Calculations on a C_i center in zinc-blende SiC (3C polytype, charge 0, spin 1, about D2d symmetry, nucleus: Si with 4 C at 1.88 to 1.90 Å, 3.46 Å from the atom with the most spin, mean of 8 alike) with r²SCAN on HSE06 geometries yield a net spin within the atom's Voronoi cell of 0.001 electrons.
With DFT-r2SCAN, we obtain for a free-standing 1.82 nm thick (110) film of NiAl (Pm-3m) (9 atomic layers) an electronic density of states at the Fermi energy, N(EF) of 0.432 states/(eV atom).
Calculations on a B_P center in zinc-blende AlP (F-43m, #216) with DFT-r2SCAN yield a Bader charge on B for defect charge state q = -1 of -2.66 e and a Bader charge on B for defect charge state q = -2 of -3.07 e.
Calculations on orthorhombic lithium lanthanum germanide (LiLaGe2) (Pnma, #62) (geometry optimized at the r²SCAN level, axis convention b < a < c) with PBEsol + Boltzmann transport with a constant relaxation time (remark: the same calculation in r2SCAN missed its lab check on Hall coefficients for a constant mean free path; so anisotropic that a polycrystal's value can lie far from the mean) yield an ordinary low-field Hall coefficient RH for B ∥ a at 295 K (negative for electrons) of -7.39 ×10⁻¹⁰ m³/C, an initial slope dρ_H/dB of the ordinary Hall resistivity for B ∥ b at 295 K (negative if electron-like) of -3.83 ×10⁻¹⁰ m³/C, a normal Hall coefficient at 295 K in a weak magnetic field parallel to c (negative for n-type conduction) of -0.579 ×10⁻¹⁰ m³/C and an orientationally averaged weak-field ordinary Hall coefficient at 295 K of -3.93 ×10⁻¹⁰ m³/C.
With ωB97X-D3(BJ), we obtain for the gas-phase silyl-transfer TS leading from the reactants Rh(CH2CHCH2)(CO)2 and Si2H6 to the products Rh(SiH3)(CO)2 and SiH3CH2CHCH2 (step 2 of the 2-step path with 2S+1 = 1) a rhodium–carbon distance for the bond that the reaction cleaves of 2.20 angstrom, a Mayer bond order (MBO) of the Rh–C bond cleaved during the reaction of 1.28, a length of the silicon–silicon bond that breaks during the reaction of 3.19 angstrom, a Mayer bond order of the breaking Si–Si bond of 0.06, a d(Rh–Si) for the bond formed by the reaction of 2.36 angstrom and a Mayer bond index of the Rh-Si bond that the reaction creates of 0.77.
Calculations on Ga substituting for one Si atom in the outermost atomic layer of Si-terminated NbSi2(10-12) with r²SCAN+rVV10 on rescaled rev-vdW-DF2 geometries (remark: the same calculation in rev-vdW-DF2 missed its lab check on pure metals) yield a ΔE_sub (Ga from GaH3(g) − 3/2 H2(g), Si to Si(s)) of -1.13 eV and an energy of segregation from the corresponding site 4.1 Å deep to this site (negative if favorable) of -0.08 eV.
Calculations on a vacant O site near the interface of the HfO2/SiO2 stack on the (110) face of Si (3.5 Å into the amorphous HfO2 from interface 2, the first interface of SiO2 with HfO2, at a site bonded to 3 Hf, Fermi level at the VBM of Si, against O2 molecules) with HISS (remark: one site in one model; the defect moves or rebonds away from this site; not checked against measurements) yield a formation energy, charge state +1 of 4.65 eV.
Calculations on an Al_Si center in tetragonal HfSiO4 (I41/amd, #141) (charge -1, D2d symmetry, local vibrational mode: the only one, 2-fold degenerate, in a phonon gap) with DFT-r2SCAN (remark: its lab check passed, but had no case like this) yield a harm. freq. of 832 cm-1.
With LC-ωPBE-D3(BJ)/SMD//B3LYP-D4, we obtain for the aqueous Si(OSiH3)2(OH)-OSiH3 + NH3 reaction (Si–O cleavage, SiO2 cluster model) (explicit solvation by 3 further H2O, 1 mol dm⁻³ etchant, by an associative mechanism) (remark: this method missed its lab check) a ΔG(INT3, adduct) vs. separated reactants at 25 °C of 93.1 kJ/mol, a free energy ΔG of the fourth reaction intermediate referenced to infinitely separated reactants (adduct, 25 °C) of 94.1 kJ/mol, a G(TS4) − G(separated reactants) for Si-O cleavage at 25 °C of 96.3 kJ/mol and a relative Gibbs energy of the post-reaction complex (25 °C, separated reactants as zero) of 53.9 kJ/mol.
Calculations on Cr-doped polar orthorhombic Hf0.5Zr0.5O2 (Pca2₁) with Cr on 12.5% of cation sites and charge-compensating vacancies on 3.12% of O sites (zero stress, one Hf14Zr14Cr4O62 special quasirandom structure (SQS)) with r²SCAN+rVV10 (remark: not checked against measurements) yield a K_VRH of 191 GPa and a shear modulus G (VRH) of 98 GPa.
Calculations on a Hf atom (bonded to 5 O at 2.07 to 2.56 Å and 1 N at 2.14 Å; bonded to the added N; 2.7 Å into the orthorhombic Hf0.5Zr0.5O2 from the electrode's outer plane that the polarization points away from) at N on O's site (1.4 Å outside the electrode's outer plane that the polarization points away from) in a stack of TiN(111)/o-Hf0.5Zr0.5O2/TiN(111) capacitor with r²SCAN ΔSCF (remark: atoms' shifts narrowly missed their lab check; one small model of the interface; the stack's own moments are left out; a final state screened by an electron from the metal, up to 1 eV under the poorly screened one; the oxide's binding energies are probably too high) yield a Fermi-referenced Hf 4f binding energy of the solid minus the vacuum-referenced value for HfF4 gas of -9.10 eV.
With ωB97M-V//r²SCAN+rVV10, we obtain for the reaction O-H* + ZrCl4 → O-ZrCl3* + HCl (first ligand exchange) on α-cristobalite SiO2(101) with 4.9 single silanols per nm² (1.63 nm² cell) (remark: not checked against measurements) an adsorption energy before reaction, E(adsorbed) − E(separated) of -1.24 eV, an energy of the separated products relative to the separated reactants of -0.59 eV, a reaction energy from separated reactants to separated products, best site found of -0.74 eV, a reaction energy to the adsorbed product state, referenced to the separated reactants, before desorption of -0.70 eV and an energy of desorption of the gaseous product of 0.11 eV.
Calculations on a single oxygen vacancy with 2 extra F near the amorphous SiO2/amorphous InGaZnO4 heterointerface (model 2) (0.5 Å from interface 2 on the amorphous SiO2 side) with DFT-r2SCAN (remark: one site in one model; includes a wider rearrangement of the stack; not checked against measurements) yield a dissociation energy into 2 separate interstitial F atoms 5.4 Å into amorphous SiO2 (positive if bound), Fermi level at the valence band maximum of amorphous InGaZnO4 of 3.84 eV, an interstitial-F binding energy (positive if bound) relative to 2 separate F_i 5.4 Å into amorphous SiO2, Fermi energy at the a-InGaZnO4 gap center of 5.35 eV and an Eb (positive = bound) vs. 2 isolated interstitial F atoms 5.4 Å into a-SiO2, EF at the CBM of a-InGaZnO4 of 6.23 eV.
Calculations on gaseous TiCl3(NEt2)⁺ (doublet, cation of: trichloro(diethylamido)titanium) with ωB97X-D3(BJ) (remark: the ion is at best metastable) yield a Hirshfeld atomic charge of Ti of 0.51 e, a Hirshfeld charge per Cl atom of -0.03 e, a NEt2 ligand charge (Hirshfeld) of 0.57 e, a Hirshfeld Nα − Nβ for the Ti atom of 0.02, a spin population (Hirshfeld) of each chlorine atom of 0.02 and a spin population on the NEt₂ group from Hirshfeld partitioning of 0.93.
Calculations on the gas-phase dissociative electron attachment e⁻ + BH2(tBu) → BH(tBu)⁻ + H with B2GP-PLYP-D3(BJ)//ωB97X-D3(BJ) (remark: not checked against measurements; a ground state's spin is unsure) yield a thermochemical onset at 0 K of 4.27 eV.
Calculations on the gas-phase reaction Ru(chd)(CO)2 + SiF(OH)(OSiH3)2 → RuH(OSiF(OSiH3)2)(chd)(CO)2 (second reactant: a molecular model of a silanol beside a fluoride; surface modeled: silica; chd: 1,3-cyclohexadiene) with ωB97M-V//ωB97X-D3(BJ) yield an Eckart κ(T) for the highest transition state at T = 100 °C of 2.7, an Eckart κ(T) for the highest transition state at T = 200 °C of 1.8, an Eckart κ(T) for the highest transition state at T = 300 °C of 1.5 and an Eckart κ(T) for the highest transition state at T = 400 °C of 1.3.
Calculations on the Au adatom on Au-terminated fluorite AuAl2(100) (bulk-truncated surface, most stable termination) with RPBE (remark: not checked against measurements; its lowest form is Al vacancy plus Al adatom plus Au adatom; this ideal face wouldn't be stable in equilibrium) yield an E_form^eff (T = 300 °C, vs. bulk crystal at exact stoichiometry) of -0.02 eV.
With a mean-field microkinetic model on RPBE//rev-vdW-DF2 (worse than guessing on published processes), we obtain for thermal ALD of Ir on Ir(111) using Ir(C2H4)2(acac) and (CH3)3CNH2 (doses: 10 Pa for 2 s then 100 Pa for 10 s, with 5 s purges, acac: acetylacetonate) (remark: this model missed its lab check; the model has no sink for the precursor's carbon, so any that stays limits growth; no growth of Ir; that may be false, as this functional puts deposition too far uphill) a net Ir GPC at 100 °C of 0.00 atoms/nm² and a net Ir GPC at 200 °C of 0.00 atoms/nm².
With RPBE on rescaled PBEsol geometries, we obtain for the step along [1-11] on the (110) surface of W (Im-3m) (unreconstructed, one layer high, from the vicinal (4 3 -1) surface with terraces 9.0 Å wide) (remark: such dipoles came out smaller than the few measured ones) a step-edge dipole p_step per unit cell along the step (positive if the work function drops) of 0.177 D.
Calculations on gaseous VCl (name: vanadium monochloride) with PBE0-D3(BJ)//ωB97X-D3(BJ) (remark: not checked against measurements; not a one-electron transition, so may not be a spectrum's first strong band) yield a VIE of 7.58 eV.
Calculations on the gas-phase reaction Fe(CO)4(PH3) → Fe(CO)3(PH3) + CO with a collision-limit estimate on ωB97M(2)//PBE0-D3(BJ) (remark: not checked against measurements; far from the other functionals; a ground state's spin is unsure) yield a log10 of an upper bound on the high-pressure rate constant in s⁻¹ at 200 °C of -10.1, a log10 of an upper bound on the high-pressure rate constant in s⁻¹ at 300 °C of -4.9 and a log10 of an upper bound on the high-pressure rate constant in s⁻¹ at 400 °C of -1.2.
With B2GP-PLYP-D3(BJ)//ωB97X-D3(BJ), we obtain for the gas-phase dissociative ionization e⁻ + Ta(NtBu)F3 → TaF3 + NtBu⁺ (rearranged) + 2 e⁻ (remark: not checked against measurements) a thermochemical onset at 0 K of 12.16 eV.
With binary-encounter-Bethe (BEB) theory on Hartree-Fock orbitals with an ωB97M-V threshold, we obtain for gaseous H2SO4 (name: sulfuric acid) (remark: not checked against measurements) a total ionisation cross section σ_ion for 15 eV electrons of 0.173 Å², a total ionisation cross section σ_ion for 20 eV electrons of 1.17 Å², a total ionisation cross section σ_ion for 30 eV electrons of 3.60 Å², a total ionisation cross section σ_ion for 50 eV electrons of 6.29 Å², a total ionisation cross section σ_ion for 70 eV electrons of 7.38 Å² and a total ionisation cross section σ_ion for 100 eV electrons of 7.80 Å².
Calculations on an ordered monolayer of the carboxylic acid C13H26O2 (R-COOH → RCOO* + H*, R = dodecyl, H* on a surface anion) on pristine α-Al2O3(0001) (surface density 3.41 molecules per nm², 2 in each cell) with rev-vdW-DF2 yield a number of tail bonds in the gauche conformation of 0 per cell, a number of adsorbate–surface bonds averaged over the molecules of 1.5 per molecule and a mean d(O_mol–Al_surf) of 1.84 angstrom.